First-principles data

SnWSe5 [Pca21] | r2SCAN+rVV10 | density 5.93 g/cm³ | energy above competing phases 68 meV/atom | cohesive energy 4.01 eV/atom